Calculated properties

We ran CCSD(T)//PBE0-D3(BJ) on the gas-phase reaction RuCp(SiH3)(CO)2 → RuCp(CO)2 + SiH3 (remark: not checked against measurements) and found that its bond dissociation energy at 298 K (as an enthalpy) is 312.8 kJ mol⁻¹.
When the etch step (*Si)2SiCl2 → the surface without it + SiCl2(g) (SiCl2 leaving; once the site has reacted with 1 HCl) on Si(111), with one H on each top Si atom (1.15 nm² cell) is calculated with rev-vdW-DF2//r2SCAN+rVV10 (remark: not checked against measurements), the ΔE_rxn (to adsorbed products) is 2.22 eV.